DFT results

## gallium nitride, nearest-neighbor B<sub>Ga</sub>–Be<sub>i</sub> pair, charge +1, spin 1/2, about Cs symmetry, nucleus: Ga with 4 N at 1.93 to 2.08 Å, 2.5 Å from the atom with the most spin, mean of 2 alike
DFT-HSE06 results
remark: this charge is never the stable one; the isotropic part lacks core polarization
⁶⁹Ga principal hyperfine coupling constant (smallest in magnitude): -46.5 MHz
⁶⁹Ga A-tensor eigenvalue of intermediate magnitude: -76.1 MHz
gallium-69 hyperfine parameter along the principal axis of strongest coupling: -76.7 MHz

## beta-Ga2O3 in C2/m, S on O's site next to a vacancy of O, charge +1, spin 1/2, on the O site with 3 Ga at a mean 1.91 Å and the O site with 3 Ga at a mean 1.91 Å, about C1 symmetry, nucleus: Ga with 5 O at 1.90 to 2.02 Å, 3.54 Å from the atom with the most spin
DFT-HSE06 results
remark: this charge is never the stable one; the isotropic part lacks core polarization
⁶⁹Ga principal hyperfine coupling constant (smallest in magnitude): 95.1 MHz
⁶⁹Ga A-tensor eigenvalue of intermediate magnitude: 95.3 MHz
gallium-69 hyperfine parameter along the principal axis of strongest coupling: 115 MHz

## gallium arsenide, nearest-neighbor B<sub>Ga</sub>–Ga<sub>As</sub> pair, charge +1, spin 1/2, about Cs symmetry, nucleus: Ga with 4 As at 2.45 to 2.48 Å, 6.08 Å from the atom with the most spin, mean of 2 alike
DFT-HSE06 results
remark: probably depends on the cell's size; the isotropic part lacks core polarization
⁶⁹Ga principal hyperfine coupling constant (smallest in magnitude): 13.0 MHz
⁶⁹Ga A-tensor eigenvalue of intermediate magnitude: 13.5 MHz
gallium-69 hyperfine parameter along the principal axis of strongest coupling: 27.7 MHz